| Formula | Space group | System | Theory | Remark | Result |
|---|---|---|---|---|---|
| Ru | P63/mmc | jump of one solute W atom into a neighboring Ru vacancy, 2.7 Å jump with fractional vector 1, 1, 0 | r²SCAN + a wind-force scattering model | this method missed its lab check; its sign is often wrong in transition metals | wind effective charge–resistivity product K for current along the hop direction (negative if the atom is pushed with the electrons) 151 μΩ-cm |
| Si0.5Ge0.5(100)-(2×1), with one H on each dimer atom | - | etch step (*Ge)2(*GeH)Si(OH) + H2O(g) → (*Ge)(*GeH)Si(OH)2 + *GeH (H2O breaking the Si-Ge back bond), at the Si that starts bonded to O at 1.66, Ge at 2.39, Ge at 2.39 and Ge at 2.46 Å, whose 2.39 Å bond breaks, 1.22 nm² cell | HSE06-D3(BJ)//r²SCAN+rVV10 | its k-points omit Γ, so the gap may be too wide; one random arrangement of the alloy | calculated electronic gap of the starting thin slab model, counting surface states 2.03 eV; energy of the highest occupied state of the initial slab, referenced to vacuum -5.14 eV; vacuum-referenced lowest unoccupied eigenvalue of the slab prior to the step -3.10 eV; calculated band gap of the thin slab at the transition state, including surface states 1.76 eV; calculated energy gap E_g of the thin slab with its surface states after reaction, before product desorption 2.13 eV |
| gaseous tris(dimethylamido)gallium (Ga(NMe2)3) | - | C atom (bonded to 3 H and N; one of 6 alike), molecule in isolation | RPBE ΔSCF on r²SCAN+rVV10 geometries | its lab check passed, but lacked some of these elements | C 1s photoelectron peak position on a vacuum-referenced binding-energy scale calibrated with one experimental line 290.96 eV; C 1s binding energy shift relative to C bonded to 4 H in gas-phase CH₄ 0.12 eV |
| CH₂* → CH* + H* on Ir(111) already carrying 5.8 × 10¹⁴ I adatoms/cm² | - | simulation cell of 1.03 nm² in the surface plane | harmonic transition-state theory on r²SCAN+rVV10//rev-vdW-DF2 | the same calculation in rev-vdW-DF2 missed its lab check on clean surfaces' barriers; an adsorbed state may be short-lived; the saddle is mainly another motion than the bond's breaking | log10(k_1/s⁻¹), forward step, T = 200 °C 12.3; log10(k_1/s⁻¹), forward step, T = 300 °C 12.5; log10(k_1/s⁻¹), forward step, T = 400 °C 12.5 |
| I atom adsorbed on the Al/Ni-terminated (110) surface of NiAl | - | - | optB88-vdW//rev-vdW-DF2 | the same calculation in rev-vdW-DF2 missed its lab check | E_ad (negative = bound) -2.68 eV; reaction energy of formation from gaseous HI and gaseous H₂ -1.60 eV |
| gas-phase reaction SiH3N(CH3)2 → HN(CH3)2 + SiH2 | - | - | optB88-vdW//PBE0-D3(BJ) | not checked against measurements | molar enthalpy of reaction at 298 K 270.6 kJ/mol |
| hydroxylated monoclinic ZrO2(-111), with 4.5 bridging OH per nm² | - | N atom (in C2H7NOZr; bonded to 2 C and Zr, and to Zr of the surface) of the adsorbed product of the step (O)2Zr(NMe2)2* + H2O → (O)2Zr(NMe2)(OH)* + HNMe2 (earlier: Zr(NMe2)4 binds at O-H and loses NMe2 as HNMe2, then the grafted group loses NMe2 as HNMe2 to another O-H), coverage 0.75 per nm² | r²SCAN ΔSCF on r²SCAN+rVV10 geometries | its lab check passed, but had no case like this; the product may have lower forms | N 1s BE (vs. E_vac of the adsorbate-free surface, one-point calibration to experiment) 402.18 eV |
| fragmentation Ta(CH₂)(CH₃)₂Cl₂(a) → Ta(CH₃)₂Cl₂(a) + CH₂(a) on (101̄1)-oriented ε-TaN with nitrogen termination | - | - | rev-vdW-DF2 | this method missed its lab check | E_TS − E_IS, with the adsorbed reactant as initial state 0.57 eV |
| diamond cubic Si | Fd3̄m, No. 227 | Nᵢ defect, most stable geometry for each charge state | HSE06 | - | charge-state transition level (0/-) referenced to the VBM 0.88 eV; pressure coefficient of the (0/-1) charge transition level with respect to the valence band edge 36 meV/GPa; pressure coefficient of E_C − ε(0/-1) -54 meV/GPa |
| reaction PtCl2(CO)2* + Si* → PtCl(CO)2* + SiCl* on Si-terminated PtSi(011) (axes b < a < c) | - | - | harmonic transition-state theory on rev-vdW-DF2 | this method missed its lab check on barriers; a pose with a barely broken bond is lower; the saddle has no imaginary mode on a rigid slab | log₁₀(k_1/s⁻¹), forward step, per site with θ = 1 for each adsorbed reactant, T = 200 °C 10.7; log₁₀(k_1/s⁻¹), forward step, per site with θ = 1 for each adsorbed reactant, T = 300 °C 10.7; log₁₀(k_1/s⁻¹), forward step, per site with θ = 1 for each adsorbed reactant, T = 400 °C 10.7 |
| cleavage of the CdH–H bond in gas-phase CdH₂ | - | - | CCSD(T)//ωB97X-D3(BJ) | not checked against measurements | bond dissociation energy D_0 3.03 eV |
| reaction Co(iPr-amd)2* + O* → Co(CH3CH(CH2)NC(CH3)NCH(CH3)CH3)(iPr-amd)* + OH* on Co(0001) | - | iPr-amd: N,N'-diisopropylacetamidinate | rev-vdW-DF2 | the barrier may be far too high, as the path may not begin at the reactant's lowest pose | carbon-hydrogen distance in the activated complex (bond being broken) 1.42 angstrom; length of the forming H-O bond in the transition state 1.20 angstrom; ν_imag of the transition state (magnitude, slab frozen) 1296 cm⁻¹; net QTAIM charge on the adsorbate in the transition state -1.60 e; ZPE(TS) − ZPE(reactant state) -0.15 eV |
| reaction CH3C* → CH3* + C* on Si-terminated ZrSi2(021) (axes c < a < b) | - | - | r²SCAN+rVV10//rev-vdW-DF2 | the same calculation in rev-vdW-DF2 missed its lab check | E_TS − E_IS, with the adsorbed reactant as initial state 1.61 eV |
| a-InGaZnO₄ (cooling rate 270 K/ps) | - | In atom (with a share of the trapped electrons; neighbours O at 2.12, 2.17, 2.24 and 2.29 Å; nearest metal Zn at 2.60 Å; 1.85 Å from the defect) at an O vacancy (charge 0; the missing O was bonded to 2 In, 1 Ga and 1 Zn; nearest metals Zn at 1.8 Å, In at 1.9 Å, In at 2.7 Å, Ga at 3.3 Å and Ga at 3.5 Å) | r2SCAN | such values missed their lab check, which had only other elements; a learned potential made the glass; includes a lasting rearrangement of the glass | C_Q(¹¹⁵In) -349 MHz; EFG asymmetry parameter η 0.51 |
| β-Si3N4(0001) with 6.0 NH2 and 6.0 NH per nm² | - | reaction N-BCl2* + N2H4 → N-BCl(NHNH2)* + HCl (co-reactant's ligand exchange; following N-H* + BCl3 → N-BCl2* + HCl; the grafted B is bonded to one NH of the surface), 1.50 nm² cell | RPBE//r²SCAN+rVV10 | r2SCAN+rVV10 missed its lab check on barriers | E_a from the adsorbed state 0.67 eV; E_TS − E(separated reactants) 0.28 eV; energy barrier of the reverse surface reaction, from adsorbed products 0.37 eV; energetic span of the reaction path, desorption included (largest rise from any state to a later one) 0.67 eV |
| Bi impurity at the Σ5 (310)[001] symmetric tilt grain boundary in face-centered cubic Au | - | one impurity atom per 0.54 nm² | PBEsol | the same calculation in r2SCAN missed its lab check | ΔE_seg for the most stable segregation site, bulk Au substitutional reference (negative = attractive) -1.03 eV |
| LaIr2B2C | I4/mmm | r2SCAN structure | HSE06 | - | ballistic conductance per unit area across the (001) plane 0.500 ×10¹⁵ S/m²; ballistic conductance per unit area across the (100) plane 0.609 ×10¹⁵ S/m²; ballistic conductance per unit area across the (110) plane 0.604 ×10¹⁵ S/m²; ballistic conductance per unit area across the (101) plane 0.593 ×10¹⁵ S/m²; ballistic conductance per unit area across the (111) plane 0.597 ×10¹⁵ S/m² |
| a parallel bilayer of PtSe2 on SnS2 in AbC BcA stacking | - | sites lettered from the bottom, anions in capitals, strained to a common lattice | rev-vdW-DF2 with spin-orbit coupling | not checked against measurements | valence band edge E_v at the zone centre relative to the vacuum above the top surface -5.640 eV; fraction of the VBM probability density in layer 1 from the bottom 0.00 %; fraction of the VBM probability density in layer 2 from the bottom 100 %; conduction band minimum at M relative to the top vacuum level -5.403 eV; layer-projected weight of the conduction band minimum (CBM) on layer 1 from the bottom 96 %; layer-projected weight of the conduction band minimum (CBM) on layer 2 from the bottom 4 % |
| α-quartz SiO2 | P3221 | Al on Si's site next to N on O's site, charge +1, spin 1/2, about C1 symmetry, nucleus: Si with 4 O at 1.58 to 1.73 Å, 2.84 Å from the atom with the most spin | PBEsol on HSE06 geometries | - | N↑ − N↓ in the atom's Voronoi cell 0.006 electrons |
| surface obtained from bare a-HfO₂ by exchanging 10.0 O per nm² for 2 F apiece | - | lateral cell area of 1.20 nm² | r²SCAN+rVV10 | a rebuilt layer, which a real surface needn't reach; from a provisional projection; one patch of a glass that a learned potential made; the slab may be too thin | average F–Hf ICOHP of added F bonded to 2 Hf -4.08 eV; ICOBI bond index of the F–Hf bonds, averaged over added F with Hf coordination number 2 0.42 |
| Si DB with Si_2O backbonding near the Al₂O₃/Si(001) interface | - | 0.6 Å into the Si from interface 1, the upper (001) face of Si against Al2O3, total charge 0, reaction: Si• + HCl → Si-Cl + H | RPBE | one path at one site in one model; the released atom ends up bonded, not free; not checked against measurements | initial-state energy on the reaction path, measured from the bare neutral dangling bond and isolated HCl 1.68 eV; reaction energy from isolated reactants to isolated products 1.68 eV |
| SiO₂/Si₀.₇₅Ge₀.₂₅(110) strained to Si | - | Si dangling bond (backed by three Si, a centre of the Pb family) near the interface, 0.9 Å into the Si0.75Ge0.25 from interface 1, total charge 0, reaction: Si• + H2 → Si-H + H | RPBE | one path at one site in one model; the released atom ends up bonded, not free; the products have a lower arrangement; the same calculation in HSE06 missed its lab check | E_TS − E_FS 0.54 eV |
| gaseous AlH(SH) | - | name: hydrido(sulfanyl)aluminium | ωB97M-V//ωB97X-D3(BJ) | not checked against measurements | first vertical ionization energy 7.84 eV; AIE 7.01 eV; EA (vertical) 1.16 eV; adiabatic EA 1.59 eV; anion VDE 1.88 eV |
| bare molybdenum(110) | - | reaction MoCp2H2 → C10H11Mo* + H* (by C-H scission; MoCp2H2 = bis(cyclopentadienyl)dihydridomolybdenum) at a full inhibitor layer of aniline (bound by aniline → C6H6N* + ½ H2; 2.6 per nm²), 1.54 nm² supercell, gas pressure 10 Pa | transition-state theory on optB88-vdW//r²SCAN+rVV10 | not checked against measurements; an upper limit; from a constrained structure, not a true saddle; the final products' energy is unknown; the true top may be higher; with estimated vibrations | log10 of the net rate per site in s⁻¹ at 150 °C, ignoring competing reactions -16.9; log10 of the net rate per site in s⁻¹ at 250 °C, ignoring competing reactions -13.9; log10 of the net rate per site in s⁻¹ at 350 °C, ignoring competing reactions -11.8 |